Calculated properties

When a V_W^{×} center (site 2 of 2) in TiW2MoAl12 (Pmm2) (32-atom cell, from the pure elements) is calculated with r2SCAN-L (remark: doubtful: it includes the strain energy of another functional's geometry), the E_form is 0.72 eV.
When a neutral Zn vacancy (site 3 of 7) in MgZn7O8 (Cm) (32-atom cell, from the pure elements) is calculated with PBEsol+D3 (remark: doubtful: it includes the strain energy of another functional's geometry), the E_form is 6.23 eV.